{"compound": "wurtzite ZnO", "space_group": "P63mc", "system": "Cu on Zn's site next to a vacancy of O, charge 0, spin 1/2, about Cs symmetry, nucleus: Zn with 3 O at 2.00 to 2.01 Å, 2.99 Å from the atom with the most spin", "method": "DFT-HSE06", "remark": "this charge is never the stable one; the isotropic part lacks core polarization", "a_iso(⁶⁷Zn) [MHz]": -2.89, "axial hyperfine parameter b(⁶⁷Zn) (where A∥ = a + 2b) [MHz]": 0.26}